Calculated properties

Crystal & Case & Functional & Remark & ¹⁷O C_Q [MHz] \\
\hline
InGaZnO$_4$ (amorphous, quench rate = 3 K/ps) & O atom (bonded to 1 In, 1 Ga and 1 Zn; to 2 In, 1 Ga and 1 Zn without the defect; 1.84 Å from the defect) at interstitial H (charge -1; as a hydroxyl; nearest metals Zn at 2.3 Å, Ga at 2.3 Å, In at 2.5 Å, Ga at 2.8 Å and In at 2.8 Å) & LAK on r2SCAN geometries & such values missed their lab check; a learned potential made the glass; it may ionize in a larger cell; metals trap two of the electrons, and in HSE06 such forms are almost never as stable as charge +1 & 3.24 \\